Simulation summary

[HSE06 ΔSCF on r2SCAN+rVV10 geometries] silanol-terminated SiO2 (α-cristobalite, (101) face) with 4.9 single ≡Si–OH sites per nm², N atom (in a molecule with no bond to the surface; bonded to 2 H and N; accepting an H bond from O) of intact adsorbed MeNHNH2, adsorbate coverage of 0.61 per nm² (remark: not checked against measurements): core-level N 1s binding-energy shift (relative to N bonded to 2 H and N in gaseous MeNHNH2) = 0.77 eV